Relaxed structures from a DFT study of interstitial Mo in InAlP2 (P-4m2)

They can include metastable forms and reference structures, such as a clean host or a free molecule. Learned potentials proposed many of the starting structures, and made any amorphous part.

A periodic cell (Al12In12MoP24, charge +4, atomic moments summing to 1.5 μB), relaxed in r2SCAN:
49
Lattice="-4.0164 -8.0328 -5.6938 4.0164 -8.0328 5.6938 -8.0328 4.0164 5.6938" pbc="T T T"
Mo -4.018 -8.047 -2.868
Al -6.151 -5.921 -2.871
P -2.038 -12.111 -1.564
P -6.026 -8.053 -1.614
P -2.007 -8.05 -1.6
P -2.021 -3.991 -1.554
P -6.028 -4.009 -1.543
In -8.022 -4.006 0.005
In -4.027 -4.039 -0.016
In -4.026 -8.055 0.207
P -7.979 -6.02 1.531
P -7.985 -1.998 1.519
P -4.047 -2.031 1.5
P 0.015 -14.071 1.569
P -4.02 -10.12 1.553
P -0.027 -10.1 1.566
P -4.025 -5.993 1.567
P -0.022 -5.995 1.557
P 0.002 -2.026 1.564
Al -6.022 -10.059 2.832
Al -9.924 -6.15 2.831
Al -2.128 -2.154 2.814
Al -6.009 -2.034 2.829
Al -9.913 -1.905 2.814
Al -2.031 -10.054 2.86
Al -6.015 -6.05 2.872
Al -2.028 -6.049 2.856
P -5.958 -12.067 4.103
P -5.986 -8.072 4.121
P 1.941 -8.055 4.085
P -2.009 -8.05 4.107
P -2.041 -4.064 4.145
P -6.047 -4.03 4.123
P -5.951 0.003 4.086
In -8.017 -7.918 5.547
In -7.988 -0.148 5.535
In -0.031 -8.057 5.666
In -3.984 -8.024 5.674
In -4.041 -4.056 5.691
In -0.033 -4.04 5.663
In -7.896 -4.036 5.807
In -4.124 -0.036 5.807
P -4.012 -6.045 7.231
P -0.028 -6.044 7.184
P -4.003 -2.061 7.241
Al -6.002 -6.041 8.494
Al -2.004 -6.021 8.491
Al -6.015 -2.037 8.504
In -4.018 -4.028 11.133

A periodic cell (Al12In12MoP24, charge +2, atomic moments summing to 1.6 μB), relaxed in r2SCAN with forces of up to 0.16 eV/Å left:
49
Lattice="-4.0164 -8.0328 -5.6938 4.0164 -8.0328 5.6938 -8.0328 4.0164 5.6938" pbc="T T T"
Al -5.989 -6.117 -2.897
Al -1.975 -10.208 -2.783
Al -1.979 -5.872 -2.744
P -5.855 -4.044 -1.689
P -2.014 -8.046 -1.621
P -2.017 -12.153 -1.512
P -6.046 -8.05 -1.543
P -1.97 -3.914 -1.515
In -7.743 -4.075 -0.15
In -4.049 -8.063 -0.016
In -3.968 -4.015 0.026
Mo -10.048 -4.04 1.436
P 0.096 -14.168 1.534
P -4.027 -10.071 1.542
P -0.019 -10.064 1.476
P -8.051 -6.023 1.545
P -4.013 -6.046 1.512
P -0.037 -6.041 1.497
P -8.09 -2.077 1.536
P -4.028 -2.008 1.542
P 0.052 -1.956 1.563
Al -2.003 -10.02 2.789
Al -6.005 -6.022 2.825
Al -2.025 -6.04 2.829
Al -6.032 -2.06 2.832
Al -2.017 -1.995 2.842
Al -6.018 -10.047 2.878
P 1.812 -8.041 4.032
P -2.059 -8.051 4.123
P -6.031 -8.031 4.113
P -5.987 -4.041 4.119
P -1.996 -4.024 4.095
P -6.02 -0.041 4.118
P -6.013 -12.06 4.277
In 3.739 -8.078 5.492
In -7.989 -4.032 5.628
In -7.995 -8.093 5.68
In -4.055 -8.036 5.688
In -0.113 -8.032 5.719
In -3.984 -4.027 5.672
In -0.037 -4.042 5.694
In -4.04 -0.051 5.693
In -7.969 0.013 5.705
P -3.99 -6.024 7.25
P 0 -6.028 7.261
P -4.006 -2.044 7.262
Al -6.044 -6.025 8.449
Al -6.057 -2.017 8.463
Al -1.994 -6.044 8.587

A periodic cell (Al12In12MoP24), relaxed in r2SCAN with forces of up to 0.11 eV/Å left:
49
Lattice="-4.0164 -8.0328 -5.6938 4.0164 -8.0328 5.6938 -8.0328 4.0164 5.6938" pbc="T T T"
Al -5.994 -6.084 -2.878
Al -1.997 -10.12 -2.755
Al -1.995 -5.957 -2.756
P -2.02 -8.046 -1.563
P -5.905 -4.024 -1.637
P -1.999 -12.113 -1.518
P -6.055 -8.03 -1.527
P -1.977 -3.966 -1.519
In -7.845 -4.025 -0.142
In -8.061 -8 0.031
In -4.032 -8.024 -0.016
In -3.976 -4.003 0.032
P -4.019 -10.041 1.541
P 0.001 -10.049 1.504
P -0.019 -6.02 1.529
Mo -10.042 -4.019 1.469
P 0.059 -14.123 1.589
P -8.068 -5.979 1.583
P -4.026 -6.025 1.55
P -8.075 -2.052 1.575
P -4.021 -1.996 1.567
P 0.055 -1.958 1.605
Al -1.994 -10.02 2.802
Al -6.043 -6.005 2.846
Al -2.018 -6.025 2.843
Al -6.047 -2.027 2.845
Al -1.99 -1.98 2.85
Al -6.02 -10.04 2.861
P -6.03 -8.031 4.129
P -2.038 -8.041 4.131
P 1.896 -8.041 4.07
P -5.999 -4.016 4.141
P -2.001 -4.014 4.122
P -6.029 -0.006 4.141
P -6.003 -12.047 4.168
In 3.853 -8.042 5.538
In -8.021 -4.011 5.649
In -8.004 -8.101 5.716
In -4.043 -8.069 5.706
In -0.063 -8.033 5.714
In -3.998 -4.013 5.691
In -0.012 -4.026 5.697
In -7.994 0.057 5.732
P -4.004 -6.028 7.241
P -0.004 -6.024 7.256
P -4.013 -2.008 7.25
Al -6.033 -6.04 8.49
Al -6.042 -2.005 8.497
Al -2.008 -6.026 8.571

A periodic cell (Al12In12MoP24, charge -2), relaxed in r2SCAN with forces of up to 0.17 eV/Å left:
49
Lattice="-4.0164 -8.0328 -5.6938 4.0164 -8.0328 5.6938 -8.0328 4.0164 5.6938" pbc="T T T"
Mo -3.543 -8.133 -3.365
Al -6.056 -5.775 -2.756
P -5.802 -7.918 -1.636
P -1.939 -12.124 -1.527
P -2.01 -8.069 -1.452
P -2.025 -4.009 -1.544
P -6.299 -3.911 -1.355
In -7.875 -8.027 -0.102
In -4.128 -3.956 -0.095
In -3.975 -12.017 -0.023
In -3.957 -7.966 0.153
In -9.16 -4.039 0.715
P -0.021 -10.125 1.519
P -7.868 -6.1 1.535
P 0.023 -6.003 1.484
P -3.911 -1.983 1.512
P -3.977 -10.05 1.573
P -3.946 -5.885 1.581
P -7.946 -1.958 1.585
P -0.039 -13.891 1.712
P 0.148 -2.408 1.653
Al -1.845 -1.921 2.728
Al -5.999 -10.074 2.802
Al -9.858 -6.174 2.798
Al -1.942 -5.938 2.841
Al -9.963 -1.976 2.827
Al -5.917 -2.019 2.795
Al -1.991 -10.112 2.918
Al -5.929 -6.009 2.853
P 1.877 -8.047 3.924
P -6.087 -12.071 4.015
P -5.893 -0.006 4.049
P -5.952 -8.062 4.099
P -1.963 -7.996 4.078
P -5.99 -4.006 4.141
P -1.96 -3.927 4.12
In 3.811 -8.108 5.481
In -7.952 -0.056 5.517
In -3.946 -8.08 5.648
In -7.947 -8.117 5.653
In 0.024 -8.006 5.673
In -7.987 -4.063 5.728
In -3.957 -4.033 5.668
P -4.016 -6.058 7.196
P 0.033 -5.995 7.215
P -3.979 -1.992 7.173
Al -6.005 -1.975 8.439
Al -6.046 -6.097 8.459
Al -1.985 -6.021 8.453

A periodic cell (Al12In12MoP24, charge -2, atomic moments summing to 1.5 μB), relaxed in r2SCAN:
49
Lattice="-4.0164 -8.0328 -5.6938 4.0164 -8.0328 5.6938 -8.0328 4.0164 5.6938" pbc="T T T"
Al -6.019 -6.02 -2.87
P -2.051 -12.033 -1.575
P -6.008 -8.032 -1.553
P -1.983 -8.02 -1.568
P -1.985 -4.034 -1.585
P -6.064 -4.015 -1.542
In -4.022 -12.048 0.034
In -0.06 -11.978 -0.03
In -7.999 -8.011 0.03
In -3.99 -8.028 -0.003
In -8.084 -3.973 0.043
In -4.004 -4.016 -0.048
P -3.997 -6.002 1.533
P -0.013 -6.026 1.548
P -3.933 -2.015 1.528
P 0.03 -2.027 1.536
P -0.021 -14.063 1.606
P -4.041 -10.028 1.57
P -0.033 -10.024 1.563
P -8.004 -5.999 1.561
P -7.882 -2 1.68
Al -10.018 -6.001 2.831
Al 1.998 -6.019 2.839
Al -9.971 -2.013 2.771
Al -1.956 -2.008 2.845
Al -6.057 -10.04 2.906
Al -2.043 -10.038 2.867
Al -5.988 -6.002 2.868
Al -2.013 -6.028 2.856
Al -5.906 -2.017 2.858
P -6.064 -12.107 4.032
P -6.079 -7.983 4.052
P 1.969 -8.047 4.1
P -2.062 -8.031 4.163
P -5.976 -4.012 4.168
P -2.006 -4.016 4.154
P -5.975 -0.023 4.165
In 3.967 -8.111 5.63
In -0.019 -8.036 5.673
In -8.017 -4.018 5.682
In -3.998 -4.021 5.737
In -8.02 -0.012 5.671
Mo -6.181 -10.046 5.76
In -4.084 -8.057 5.75
P -0.01 -6.052 7.239
P -4.015 -6.034 7.259
P -4.021 -1.996 7.261
Al -6.035 -6.049 8.515
Al -1.998 -6.065 8.564

A periodic cell (Al12In12MoP24, charge -4), relaxed in r2SCAN with forces of up to 0.14 eV/Å left:
49
Lattice="-4.0164 -8.0328 -5.6938 4.0164 -8.0328 5.6938 -8.0328 4.0164 5.6938" pbc="T T T"
P -4.059 -6.071 -3.987
Mo -3.625 -8.394 -3.305
Al -2.026 -5.991 -2.788
Al -6.03 -5.716 -2.747
P -5.747 -7.825 -1.652
P -2.09 -3.953 -1.602
P -1.87 -12.124 -1.478
P -1.994 -7.92 -1.417
P -6.314 -3.844 -1.376
In -7.847 -8.036 -0.151
In -0.283 -0.598 -0.202
In -3.952 -11.964 -0.052
In -4.141 -3.922 -0.103
In -3.958 -7.884 0.153
In -9.292 -4.108 0.734
P 0.022 -5.927 1.381
P -0.027 -10.168 1.479
P -7.85 -6.11 1.538
P -3.92 -1.962 1.512
P -3.974 -9.991 1.555
P -3.933 -5.832 1.614
P -8.044 -1.994 1.603
P 0.282 -2.719 1.948
Al -1.771 -1.887 2.663
Al -6.004 -10.078 2.802
Al -1.887 -5.89 2.816
Al -5.961 -2.024 2.766
Al -1.978 -10.067 2.896
Al -9.779 -6.102 2.94
Al -5.928 -5.994 2.857
P 1.888 -7.976 3.873
P -6.125 -12.077 3.998
P -5.877 -0.012 3.99
P -5.951 -8.063 4.107
P -1.956 -7.959 4.076
P -5.989 -3.995 4.146
P -1.953 -3.888 4.108
In -7.984 0.219 5.428
In 0.072 -7.982 5.649
In -7.914 -8.275 5.721
In -3.946 -8.108 5.658
In -7.989 -4.06 5.742
In -3.939 -4.033 5.666
P -4.02 -6.065 7.194
P 0.063 -5.956 7.19
P -3.984 -1.977 7.16
Al -6.081 -6.032 8.45
Al -1.958 -6.007 8.436
Al -6.044 -1.899 8.395

A periodic cell (Al12In12MoP24, charge -4, atomic moments summing to 1.3 μB), relaxed in r2SCAN with forces of up to 0.18 eV/Å left:
49
Lattice="-4.0164 -8.0328 -5.6938 4.0164 -8.0328 5.6938 -8.0328 4.0164 5.6938" pbc="T T T"
P -3.981 -6.086 -3.999
Mo -3.6 -8.455 -3.332
Al -5.998 -5.785 -2.797
Al -2.008 -5.879 -2.738
P -5.852 -7.906 -1.655
P -1.869 -12.126 -1.487
P -1.947 -7.871 -1.458
P -2.122 -3.898 -1.528
P -6.336 -3.904 -1.432
In -3.97 -11.997 -0.079
In -7.897 -8.022 -0.08
In -4.207 -3.949 -0.102
In -3.948 -7.927 0.053
In -9.27 -4.077 0.723
P 0.039 -5.909 1.36
P -0.005 -10.176 1.477
P -3.958 -9.997 1.495
P -4.003 -1.965 1.49
P -7.839 -6.071 1.561
P -3.937 -5.887 1.561
P -8.059 -1.956 1.627
P 0.237 -2.772 2.122
Al -1.892 -1.892 2.654
Al -5.959 -10.04 2.782
Al 1.966 -10.026 2.79
Al -1.883 -5.931 2.774
Al -5.987 -2.007 2.808
Al -1.976 -10.099 2.862
Al -5.901 -5.99 2.858
Al -9.74 -6.076 2.988
P 1.902 -7.956 3.903
P -6.046 -12.018 3.984
P -5.893 0.012 4.042
P -5.939 -8.046 4.106
P -1.968 -7.988 4.052
P -1.983 -3.927 4.085
P -5.98 -3.997 4.152
In -8.225 3.331 5.399
In -8.006 0.373 5.46
In 0.056 -7.981 5.623
In -7.914 -8.282 5.708
In -3.939 -8.082 5.663
In -3.938 -4.035 5.678
In -7.975 -4.053 5.763
P -4.008 -6.056 7.217
P 0.067 -5.975 7.183
P -3.972 -1.983 7.186
Al -6.055 -1.914 8.405
Al -1.95 -5.985 8.474

A periodic cell (Al12In12MoP24, charge +6), relaxed in r2SCAN:
49
Lattice="-4.0164 -8.0328 -5.6938 4.0164 -8.0328 5.6938 -8.0328 4.0164 5.6938" pbc="T T T"
Mo -4.002 -8.034 -2.829
Al -6.161 -5.87 -2.839
P -5.933 -8.047 -1.577
P -2.06 -8.025 -1.581
P -2.039 -12.097 -1.529
P -5.994 -3.989 -1.495
P -2.016 -3.961 -1.53
In -7.998 -3.99 0.038
In -4.001 -4.018 0.029
In -4.013 -8.04 0.329
P -4.031 -2.006 1.537
P 0.011 -14.128 1.602
P -4.002 -10.132 1.605
P -0.019 -10.091 1.607
P -7.952 -5.993 1.566
P -4.01 -5.953 1.618
P -0.015 -5.971 1.599
P -7.964 -1.988 1.551
P 0.022 -1.937 1.597
Al -2.135 -2.171 2.843
Al -9.881 -1.852 2.83
Al -6.012 -10.037 2.868
Al -2.014 -10.036 2.903
Al -9.885 -6.163 2.852
Al -5.998 -6.036 2.92
Al -2.015 -6.047 2.898
Al -5.991 -2.022 2.87
P -5.914 -12.049 4.124
P 1.932 -8.035 4.102
P -5.927 0.028 4.103
P -5.959 -8.06 4.157
P -1.996 -8.042 4.151
P -2.011 -4.057 4.184
P -6.037 -4.014 4.154
In -7.996 -7.835 5.536
In -7.969 -0.202 5.519
In -3.967 -8.003 5.712
In -0.021 -8.045 5.695
In -4.025 -4.037 5.715
In -0.015 -4.033 5.707
In -7.826 -4.019 5.879
In -4.169 -0.021 5.87
P -0.012 -6.045 7.217
P -3.992 -6.024 7.254
P -3.982 -2.053 7.271
Al -5.98 -6.014 8.507
Al -1.993 -5.999 8.514
Al -5.996 -2.015 8.523
In -4.005 -4.006 11.075

A periodic cell (Al12In12MoP24, charge -3, atomic moments summing to 0.7 μB), relaxed in r2SCAN with forces of up to 0.15 eV/Å left:
49
Lattice="-4.0164 -8.0328 -5.6938 4.0164 -8.0328 5.6938 -8.0328 4.0164 5.6938" pbc="T T T"
Mo -3.628 -8.347 -3.335
Al -1.98 -5.963 -2.753
Al -6.027 -5.739 -2.739
P -5.773 -7.871 -1.651
P -1.899 -12.117 -1.497
P -2.026 -3.918 -1.532
P -1.969 -7.954 -1.433
P -6.305 -3.867 -1.364
In -7.851 -8.029 -0.13
In -4.135 -3.92 -0.096
In -3.969 -11.984 -0.047
In -3.948 -7.915 0.132
In -9.261 -4.084 0.738
P -0.015 -10.167 1.505
P -7.855 -6.104 1.53
P 0.03 -6.03 1.451
P -3.936 -1.958 1.511
P -3.97 -10.009 1.553
P -3.938 -5.852 1.586
P -8.031 -1.98 1.611
P 0.002 -13.992 1.756
P 0.227 -2.662 1.771
Al -1.798 -1.89 2.629
Al -5.998 -10.075 2.796
Al -5.927 -6.003 2.845
Al -1.921 -5.908 2.828
Al -5.959 -2.02 2.774
Al -1.983 -10.085 2.904
Al -9.823 -6.134 2.86
P 1.863 -7.997 3.882
P -6.141 -12.067 4.013
P -5.881 -0.003 4.013
P -5.953 -8.063 4.101
P -1.973 -7.973 4.077
P -5.985 -4.001 4.134
P -1.951 -3.888 4.091
In 3.713 -8.263 5.529
In -7.937 -0.059 5.485
In -3.935 -4.029 5.649
In -7.927 -8.222 5.696
In -3.956 -8.106 5.658
In 0.031 -7.983 5.659
In -7.973 -4.105 5.729
P -4.011 -6.056 7.18
P 0.058 -5.963 7.208
P -3.976 -1.985 7.157
Al -6.049 -6.046 8.448
Al -1.972 -5.997 8.443
Al -6.011 -1.921 8.415

A periodic cell (Al12In12MoP24, charge -1, atomic moments summing to 0.3 μB), relaxed in r2SCAN:
49
Lattice="-4.0164 -8.0328 -5.6938 4.0164 -8.0328 5.6938 -8.0328 4.0164 5.6938" pbc="T T T"
Al -5.98 -6.094 -2.875
Al -2.001 -5.95 -2.75
Al -1.997 -10.123 -2.747
P -2.018 -8.046 -1.583
P -5.887 -4.027 -1.643
P -2 -12.117 -1.522
P -6.047 -8.033 -1.517
P -1.974 -3.957 -1.528
In -7.834 -4.02 -0.152
In -8.067 -7.994 0.034
In -4.01 -8.029 -0.013
In -3.966 -4.007 0.032
P -0.002 -10.057 1.499
P -0.026 -6.012 1.525
Mo -10.038 -4.017 1.463
P 0.062 -14.143 1.579
P -4.016 -10.047 1.552
P -8.071 -5.971 1.58
P -4.026 -6.026 1.556
P -8.079 -2.055 1.574
P -4.018 -1.995 1.567
P 0.06 -1.952 1.603
Al -1.989 -10.02 2.805
Al -6.049 -5.998 2.847
Al -2.016 -6.029 2.848
Al 1.979 -6.019 2.805
Al -6.052 -2.033 2.842
Al -6.021 -10.052 2.869
Al -1.983 -1.972 2.851
P -6.036 -8.032 4.123
P -2.038 -8.042 4.137
P 1.874 -8.042 4.052
P -6.006 -4.013 4.149
P -1.996 -4.013 4.121
P -6.025 -0.003 4.131
P -6.009 -12.048 4.186
In 3.83 -8.058 5.53
In -8.003 -8.117 5.718
In -4.053 -8.074 5.706
In -0.058 -8.025 5.718
In -8.04 -4.009 5.653
In -3.996 -4.009 5.69
In -0.007 -4.024 5.7
In -7.99 0.07 5.727
P -4.003 -6.025 7.24
P 0.004 -6.02 7.266
P -4.018 -2.006 7.255
Al -6.037 -6.041 8.486
Al -2.008 -6.013 8.575

A periodic cell (Al12In12MoP24, charge +1, atomic moments summing to 0.8 μB), relaxed in r2SCAN:
49
Lattice="-4.0164 -8.0328 -5.6938 4.0164 -8.0328 5.6938 -8.0328 4.0164 5.6938" pbc="T T T"
Al -5.998 -6.106 -2.904
Al -1.964 -10.149 -2.773
Al -2.017 -5.968 -2.774
P -5.872 -4.044 -1.679
P -2.018 -8.066 -1.567
P -2.019 -12.132 -1.538
P -6.042 -8.046 -1.549
P -1.965 -3.976 -1.547
In -7.761 -4.066 -0.141
In -4.048 -8.051 -0.006
In -3.956 -4.02 0.008
Mo -10.045 -4.041 1.442
P 0.05 -14.142 1.534
P -4.031 -10.067 1.548
P -0.011 -10.064 1.488
P -8.05 -6.015 1.538
P -4.021 -6.036 1.526
P -0.034 -6.038 1.501
P -8.075 -2.085 1.536
P -4.012 -2.013 1.537
P 0.07 -1.957 1.541
Al -2.002 -10.025 2.792
Al -6.026 -6.021 2.827
Al -2.024 -6.035 2.831
Al -6.03 -2.061 2.819
Al -1.986 -1.986 2.822
Al -6.025 -10.061 2.886
P 1.839 -8.05 4.033
P -6.036 -8.034 4.12
P -2.057 -8.05 4.123
P -5.992 -4.038 4.125
P -1.995 -4.016 4.095
P -6.011 -0.042 4.112
P -6.009 -12.061 4.268
In 3.763 -8.042 5.518
In -7.998 -4.034 5.639
In -8.017 -8.092 5.682
In -4.056 -8.054 5.702
In -0.096 -8.036 5.709
In -3.987 -4.025 5.673
In -0.026 -4.034 5.688
In -7.972 0.017 5.695
In -4.03 -0.031 5.697
P -3.994 -6.025 7.248
P -0.011 -6.028 7.251
P -4.009 -2.038 7.257
Al -6.038 -6.051 8.466
Al -6.058 -2.018 8.468
Al -1.998 -6.034 8.589

A periodic cell (Al12In12MoP24, charge +5, atomic moments summing to 0.8 μB), relaxed in r2SCAN:
49
Lattice="-4.0164 -8.0328 -5.6938 4.0164 -8.0328 5.6938 -8.0328 4.0164 5.6938" pbc="T T T"
Mo -4.018 -8.049 -2.868
Al -6.16 -5.914 -2.866
P -2.05 -12.112 -1.569
P -5.986 -8.062 -1.608
P -2.047 -8.044 -1.603
P -2.026 -3.983 -1.56
P -6.015 -4.009 -1.542
In -8.011 -4.007 0.005
In -4.021 -4.032 -0.011
In -4.031 -8.054 0.258
P -7.974 -6.013 1.534
P -7.98 -2.005 1.521
P -4.045 -2.025 1.505
P 0.013 -14.115 1.566
P -4.022 -10.136 1.561
P -0.032 -10.103 1.569
P -4.025 -5.979 1.575
P -0.028 -5.994 1.562
P 0.002 -1.982 1.56
Al -6.03 -10.052 2.832
Al -9.914 -6.159 2.827
Al -2.139 -2.166 2.819
Al -6.006 -2.035 2.832
Al -9.904 -1.891 2.809
Al -2.032 -10.053 2.866
Al -6.015 -6.052 2.878
Al -2.031 -6.059 2.864
P -5.939 -12.063 4.096
P -5.983 -8.073 4.124
P -2.014 -8.056 4.115
P 1.925 -8.053 4.077
P -2.03 -4.07 4.145
P -6.047 -4.03 4.12
P -5.95 0.008 4.078
In -8.02 -7.883 5.524
In -7.99 -0.183 5.515
In -0.037 -8.058 5.668
In -3.987 -8.024 5.682
In -4.037 -4.054 5.684
In -0.031 -4.05 5.668
In -7.867 -4.036 5.821
In -4.162 -0.034 5.824
P -0.027 -6.054 7.19
P -4.011 -6.04 7.225
P -4.002 -2.065 7.236
Al -5.997 -6.036 8.485
Al -2.009 -6.018 8.486
Al -6.012 -2.036 8.497
In -4.019 -4.024 11.075

A periodic cell (Al12In12MoP24, charge +3, atomic moments summing to 2.4 μB), relaxed in r2SCAN with forces of up to 0.19 eV/Å left:
49
Lattice="-4.0164 -8.0328 -5.6938 4.0164 -8.0328 5.6938 -8.0328 4.0164 5.6938" pbc="T T T"
Al -2.023 -9.997 -2.858
Al -6.01 -6.036 -2.839
P -1.81 -4.02 -1.72
P -1.997 -12.028 -1.625
P -6.03 -8.051 -1.598
P -2.035 -8.021 -1.555
P -6.01 -4.007 -1.453
In -8.321 -4.029 -0.283
In -3.713 -4.041 -0.214
In -3.989 -12.035 -0.053
In -0.062 -12.058 -0.006
In -4.055 -8.064 -0.027
In -7.968 -8.001 -0.013
In -0.055 -8.039 -0.014
Mo -6.051 -4.008 1.391
P 0.007 -14.043 1.548
P -4.022 -10.055 1.542
P -0.016 -10.052 1.526
P -4.102 -5.969 1.515
P -0.031 -6.021 1.501
P -7.954 -5.935 1.541
P -7.925 -2.1 1.515
P -4.087 -2.066 1.505
P -0.01 -1.981 1.526
Al -6.076 -10.04 2.734
Al -2.011 -10.01 2.841
Al -2.026 -5.989 2.814
Al 1.964 -6.016 2.816
Al -10.01 -2.079 2.786
Al -2.014 -2.034 2.823
Al -6.024 -6.201 2.976
Al -5.996 -1.834 2.975
P -6.25 -12.047 3.992
P -2.031 -8.003 4.085
P 1.959 -8.033 4.099
P -6.045 -4.026 4.059
P -1.991 -4.012 4.101
P -6.051 -8.161 4.188
P -5.986 0.133 4.169
In -0.043 -8.003 5.645
In -3.976 -4.002 5.621
In -3.983 -8.062 5.65
In 3.897 -8.011 5.703
In -7.975 0.025 5.718
P -4.041 -6.029 7.142
P 0.023 -6.003 7.22
P -4.08 -1.994 7.173
Al -2.03 -6.013 8.413
Al -6.022 -5.978 8.456

A periodic cell (Al12In12MoP24, charge +3, atomic moments summing to 2.2 μB), relaxed in r2SCAN:
49
Lattice="-4.0164 -8.0328 -5.6938 4.0164 -8.0328 5.6938 -8.0328 4.0164 5.6938" pbc="T T T"
Al -2.016 -10.026 -2.814
Al -2.096 -6.121 -2.845
Al -6.002 -6.023 -2.844
P -1.99 -12.039 -1.563
P -5.928 -3.996 -1.585
P -1.983 -4.008 -1.556
P -6.038 -8.017 -1.539
P -2.03 -8.043 -1.513
In -7.968 -4.094 -0.142
In -3.978 -12.023 -0.001
In -0.009 -12.046 0.002
In -4.032 -8.036 0.029
In -0.01 -8.023 -0.004
In -12.031 -4.009 0
In -7.909 -8.02 0.132
In -4.045 -4.019 0.101
In 0.053 -4 0.214
P -0.013 -14.056 1.53
P -0.005 -10.029 1.52
P -4.002 -10.039 1.559
P 0.006 -6.065 1.58
P -8.048 -5.956 1.567
P -4.002 -6.037 1.576
P -8.051 -2.05 1.561
P -3.979 -1.979 1.563
P 0 -1.942 1.595
Al -6.004 -10.04 2.815
Al -1.988 -10.024 2.819
Al 1.925 -9.928 2.849
Al -6.015 -6.012 2.832
Al -5.937 -2.07 2.849
Mo -8.004 0.009 2.787
Al -2.001 -6.017 2.854
Al 2.002 -6.018 2.88
Al -2 -1.992 2.883
P -6.021 -12.017 4.137
P -6.077 -8.031 4.098
P -1.937 -8.03 4.122
P -6.041 -4.03 4.145
P -1.953 -4.015 4.126
P 2.017 -8.003 4.18
P -6.012 0.021 4.162
In -4.008 -8.032 5.475
In -3.979 -3.924 5.569
In 0.02 -8.006 5.723
P 0.043 -5.996 7.238
P -4.024 -5.969 7.253
P -4.035 -2.048 7.262
Al -1.903 -5.941 8.527

A periodic cell (Al12In12MoP24, charge -1, atomic moments summing to 0.7 μB), relaxed in r2SCAN with forces of up to 0.11 eV/Å left:
49
Lattice="-4.0164 -8.0328 -5.6938 4.0164 -8.0328 5.6938 -8.0328 4.0164 5.6938" pbc="T T T"
In -4.002 -8.043 -5.669
Al -6.045 -6.071 -2.958
Al -1.983 -9.969 -2.791
P -1.978 -3.999 -1.555
P -2.002 -12.01 -1.515
P -6.08 -7.981 -1.543
P -2.05 -7.989 -1.465
In -7.973 -3.99 -0.212
In -4.086 -3.999 -0.226
In -4.023 -12.018 0.02
In -0.008 -7.955 0.027
In -4.098 -7.898 0.046
In -0.012 -12.034 0.057
In -7.993 -7.891 0.137
In -0.031 -3.967 0.095
P -4.069 -9.973 1.521
P 0.037 -14.072 1.557
P 0.031 -9.985 1.55
P -0.033 -5.985 1.628
P -4.099 -5.911 1.637
P -4.106 -2.046 1.637
P -0.021 -1.962 1.636
P -7.949 -5.901 1.714
Mo -6.035 -3.979 1.654
P -7.938 -2.071 1.694
Al -2.027 -9.962 2.737
Al -6.031 -10.003 2.875
Al -2.075 -5.97 2.888
Al 1.994 -5.991 2.903
Al -9.992 -2.035 2.867
Al -2.076 -1.994 2.885
Al -6.007 -6.078 3.066
Al -6.001 -1.871 3.061
P -2.019 -12.039 3.811
P -6.038 -12.037 4.123
P -2.04 -8.033 4.127
P 2.008 -8.024 4.173
P -2.023 -3.982 4.191
P -5.99 -8.08 4.268
P -6.01 -3.975 4.252
P -6.013 0.116 4.289
In -0.047 -8.121 5.699
In -3.955 -8.116 5.808
In -4.002 -3.972 5.767
P -0.039 -6.056 7.19
P -3.995 -6.025 7.274
P -4.025 -1.944 7.31
Al -6.003 -5.994 8.549
Al -1.998 -6.019 8.548

A periodic cell (Al12In12MoP24, charge -2, atomic moments summing to 1.4 μB), relaxed in r2SCAN with forces of up to 0.22 eV/Å left:
49
Lattice="-4.0164 -8.0328 -5.6938 4.0164 -8.0328 5.6938 -8.0328 4.0164 5.6938" pbc="T T T"
Mo -3.538 -8.318 -3.397
Al -1.966 -5.881 -2.772
Al -5.999 -5.8 -2.769
P -5.861 -7.957 -1.661
P -1.932 -12.094 -1.524
P -1.938 -7.893 -1.466
P -2.044 -3.886 -1.518
P -6.309 -3.93 -1.389
In -7.899 -8.011 -0.082
In -4.157 -3.953 -0.095
In -3.969 -12.023 -0.029
In -3.937 -7.963 0.054
In -9.152 -4.054 0.712
P -0.006 -10.134 1.505
P -3.955 -10.017 1.52
P 0.035 -6.017 1.461
P -3.945 -5.917 1.543
P -3.985 -1.987 1.516
P -7.866 -6.097 1.561
P -8.012 -1.944 1.62
P 0.036 -13.946 1.713
P 0.047 -2.527 1.76
Al -5.973 -10.041 2.775
Al -5.911 -6.012 2.843
Al -1.938 -5.978 2.814
Al -5.97 -2.008 2.811
Al -1.958 -2.02 2.787
Al -1.983 -10.127 2.896
Al -9.86 -6.095 2.864
P 1.897 -7.991 3.929
P -6.025 -12.041 3.983
P -5.949 -8.052 4.1
P -1.965 -8.021 4.08
P -5.974 -4.008 4.134
P -5.91 0.011 4.063
P -1.986 -3.998 4.153
In -7.978 -0.038 5.526
In -7.944 -8.151 5.663
In -3.953 -8.089 5.653
In 0.032 -8.007 5.661
In -7.952 -4.08 5.716
In -3.972 -4.04 5.697
P -3.992 -6.065 7.203
P 0.074 -6.004 7.21
P -3.975 -1.982 7.174
Al -6.01 -1.935 8.434
Al -6.034 -6.027 8.454
Al -1.95 -6.008 8.458
In -4.15 -4.133 11.119
